Computed values

PBEsol gives ScHfP2 (#123) a formation enthalpy of -1.47 eV atom⁻¹.
evGW@r2SCAN predicts that cassiterite (SnO2) has a computed E_g of 3.65 eV. Experiment gives SnO2 (P42/mnm) a band gap of 3.5 eV (approximate).
HSE06 gives Ba2LaSbO6 (#225) a V/N of 16.2 Å^3/atom.
HISS+SOC gives Ta2VN3 (#190) a computed E_g of 0.00 eV.
r2SCAN gives Au2HgGeTe4 (#121) a V/N of 31.7 Å^3/atom.
r2SCAN gives VCrIr3Mn3 (#187) a computed E_g of 0.00 eV.
r2SCAN gives Ga2Al3Sb3As2 (#44) a theoretical density of 4.613 g cm⁻³, an average nearest-neighbour interatomic distance of 2.528 Å, a lattice parameter a of 4.216 Å, a lattice parameter b of 21.06 Å, a lattice constant c of 5.963 Å and a Sb-site bond length averaged over the 4 nearest neighbours of 2.646 Å.
HSE06 gives TaPt3 (#221) a lowest zone-centre optic mode frequency (negative when imaginary) of 98.37 cm^-1.
rev-vdW-DF2 predicts that Mg4Mn4Si3Ge (#107) (+0.5% [110] uniaxial strain) (remark: not the ground state; doubtful: the result may owe much to the strain of another method's geometry) has a DOS within ~0.4 eV of E_F of 0.604 states/eV per atom, a spin polarisation near the Fermi level of -18.22 % and a largest local magnetic moment (spin contribution) of 2.098 μB.
PBEsol predicts that NaY2AgSe4 (#10) (ε = -3% along [010], all other strain components zero) has a lowest zone-centre optic mode frequency (negative when imaginary) of -27.03 cm^-1.
r2SCAN gives Sc2Se (#164) a V/N of 22.8 Å^3/atom.
GW (G0W0 from HSE06) gives zincblende AlAs (under biaxial strain of -0.75% in the (110) plane) a computed E_g of 2.26 eV. Experimentally, unstrained AlAs (F-43m) has a band gap of 2.17 eV (300 K, indirect).
r2SCAN predicts that NbPtGa (#216) has a lattice parameter a of 6.026 Å, a theoretical density of 10.86 g cm⁻³, an average nearest-neighbour interatomic distance of 2.609 Å, a smallest first-neighbour distance of gallium of 2.609 Å and a distance from gallium to the furthest atom in its first coordination sphere of 2.609 Å.
HSE06 gives InGa5Sb6 (R3) a formation enthalpy of -0.23 eV atom⁻¹.
r2SCAN gives CrGe (#198) (under biaxial strain of +1.5% in the (001) plane) a lowest zone-centre optic mode frequency (negative when imaginary) of 115.0 cm^-1.
EAM (force field) predicts that full-Heusler Co2FeAl (-1.5% [111] uniaxial strain) has a V/N of 12.1 Å^3/atom.